Task: estimate the transition-state theory on optB88-vdW//r2SCAN+rVV10 result for the reaction O-H* + SiH(NMe2)3 → O-SiH(NMe2)2* + HNMe2 (SiH(NMe2)3 = tris(dimethylamino)silane) at a full inhibitor layer of (dimethylamino)trimethylsilane (bound by SiMe3(NMe2) + H* → SiC3H9* + C2H7N; 2.8 per nm²), less one molecule per cell, on non-crystalline SiO2 with 4.1 surface OH groups per square nanometer (10 Pa gas pressure, 1.45 nm² cell) (remark: not checked against measurements; a higher saddle may lie on the way; an unconfirmed saddle; one patch of a glass that a learned potential made; the by-product is still bonded; the slab has a lower form; with estimated vibrations).
Answer: log10 of the net rate per site in s⁻¹, ignoring competing reactions (150 °C) -3.6, log10 of the net rate per site in s⁻¹, ignoring competing reactions (250 °C) -3.5 and log10 of the net rate per site in s⁻¹, ignoring competing reactions (350 °C) -3.4